Nd3GaC3 [Pmma] by r²SCAN+D4 => shear modulus 43 GPa, Young modulus 110 GPa
Fe-Pt compound Fe5Pt4 [I4/mmm, tetragonal] by DFT (r2SCAN) => shear modulus 64 GPa, Young modulus 175 GPa
lead zirconium titanium oxide Pb3Zr2TiO9 [P3m1, trigonal] by DFT (r2SCAN) => shear modulus 36 GPa, Young modulus 99 GPa
Zr6CO [R32, rhombohedral] by DFT (r2SCAN) => shear modulus 60 GPa, Young modulus 156 GPa
Cu2GaTe3 [Cc] by DFT (r2SCAN) => shear modulus 21 GPa, Young modulus 55 GPa
Mg-Zr-Cu compound Mg3ZrCu8 [P3m1, trigonal] by DFT (r2SCAN) => shear modulus 46 GPa, Young modulus 121 GPa
V-W-Mo compound V4W5Mo2 [C2/m, monoclinic] by DFT (r2SCAN) => shear modulus 100 GPa, Young modulus 266 GPa
Y3Cu2Ga3 [Cmcm] by DFT (r2SCAN) => shear modulus 49 GPa, Young modulus 123 GPa